In4GeSe4 in Pa-3, interstitial Ni; the study of a defect (r2SCAN, against HSE06's band edges); defect's formation energy in mid-gap, under the growth that favours it 1.33 eV; interstitial's formation energy in mid-gap, from its element 0.80 eV
o-trizirconium tetranitride, interstitial Ca atom; the study of a defect (r2SCAN, against HSE06's band edges); defect's formation energy in mid-gap, under the growth that favours it 4.37 eV; interstitial's formation energy in mid-gap, from its element 2.02 eV
monoclinic Mo5Bi14O36 in C2, monoclinic, interstitial Ag atom; the study of a defect (r2SCAN, against HSE06's band edges); defect's formation energy in mid-gap, under the growth that favours it 1.31 eV; interstitial's formation energy in mid-gap, from its element 1.31 eV
rhombohedral ordered LiTa0.5Nb0.5O3 in R3, rhombohedral, Ti substitutional on Ta; the study of a defect (r2SCAN, against HSE06's band edges); defect's formation energy in mid-gap, under the growth that favours it 0.42 eV
Zn2SiO4 in I-42d, Li on Zn's site; the study of a defect (r2SCAN, against HSE06's band edges, with one trapped carrier's self-interaction removed); defect's formation energy in mid-gap, under the growth that favours it 0.91 eV
Cu2P7 in C2/m, Ir on P's site; the study of a defect (r2SCAN, against HSE06's band edges); defect's formation energy in mid-gap, under the growth that favours it 3.08 eV
tetragonal AlMg2AgTe4 in I-42m, tetragonal, interstitial Fe atom; the study of a defect (r2SCAN+rVV10, against HSE06's band edges); defect's formation energy in mid-gap, under the growth that favours it 2.27 eV; interstitial's formation energy in mid-gap, from its element 2.27 eV
triclinic AgP15 in P-1, triclinic, Rh substitutional on P; the study of a defect (r2SCAN+rVV10, against HSE06's band edges); defect's formation energy in mid-gap, under the growth that favours it 3.11 eV
orthorhombic Mg2SrO3 in Immm, orthorhombic, interstitial Zn atom; the study of a defect (r2SCAN, against HSE06's band edges); defect's formation energy in mid-gap, under the growth that favours it 4.02 eV; interstitial's formation energy in mid-gap, from its element 3.99 eV
monoclinic TiSi2O6 in C2/c, monoclinic, Al substitutional on Si; the study of a defect (r2SCAN, against HSE06's band edges, with one trapped carrier's self-interaction removed); defect's formation energy in mid-gap, under the growth that favours it 0.98 eV
CdZn4Te4Se in Imm2, As on Se's site; the study of a defect (r2SCAN+rVV10, against HSE06's band edges, with one trapped carrier's self-interaction removed); defect's formation energy in mid-gap, under the growth that favours it 0.06 eV; defect's formation energy in mid-gap on its cheapest site, under the growth that favours it 0.06 eV
monoclinic ordered CdSnSb1.5As0.5 in C2, monoclinic, interstitial C atom; the study of a defect (r2SCAN+rVV10, against HSE06's band edges); defect's formation energy in mid-gap, under the growth that favours it 4.27 eV; interstitial's formation energy in mid-gap, from its element 4.27 eV